Computed values

crystal, space group, system, functional, remark, result
ZrO2, Pca21, Gd on Zr's site, r²SCAN with HSE06 band edges + a polaron self-interaction correction, a charge may not be stable; such peaks were too low in GaN; this method missed its lab check on levels, photoluminescence peak energy for radiative recombination of a conduction-band electron with the defect in charge state 0 3.69 eV
HfZrO4, P21, "boron on the oxygen site, an ordered alloy, on the 2a site with 2 Zr + 1 Hf + 1 O neighbours at a mean 2.21 Å", r²SCAN with HSE06 band edges, a charge may not be stable; such peaks were too low in GaN, PL band maximum ħω_max for radiative capture of a VBM hole in charge state +2 2.38 eV